{"compound": "trigonal Ga2Rh3Zr", "space_group": "P-3m1", "method": "DFT-r2SCAN", "ε1 at 633 nm": 7.7, "imaginary part of the dielectric function at 633 nm": 18}